According to HISS, threefold-coordinated Ge atom bonded to two Ge and one O, close to the GeO₂/Ge(001) interface (0.9 Å into the Ge from interface 1, total charge 0, reaction: Ge-F + H2O → Ge-OH + HF) (remark: one path at one site in one model; more than one step, with one saddle converged; not checked against measurements) has a transition state (TS) energy with the non-interacting neutral passivated defect and H₂O gas molecule as the reference of 0.92 eV. According to HISS, a Si dangling bond (backed by three Si) near the interface of Al2O3 on Si(001) (0.5 Å into the Si from interface 2, the lower (001) face of Si against Al2O3, total charge 0, reaction: among the atoms of Si-Cl + H2O, a step that breaks Si-Cl, Al-O and O-H and forms Si-O, Al-Cl and O-H) (remark: one path at one site in one model; a more direct path may be much lower; more than one step, with one saddle converged; not checked against measurements) has a transition state (TS) energy with the non-interacting neutral passivated defect and H₂O gas molecule as the reference of 0.87 eV. According to HSE06, the •Ga≡N3 defect near the interface of SiO₂ on polar-face GaN (0.7 Å into the GaN from interface 1, the Ga face, (0001), of GaN against SiO2, total charge 0, reaction: among the atoms of Ga-F + H2O, a step that breaks Ga-O, Ga-F and O-H and forms Ga-O, Ga-O and F-H) (remark: one path at one site in one model; a more direct path may be much lower; an end point may not be fully relaxed; may include a change elsewhere in the stack; not checked against measurements) has a transition state (TS) energy with the non-interacting neutral passivated defect and H₂O gas molecule as the reference of 0.15 eV.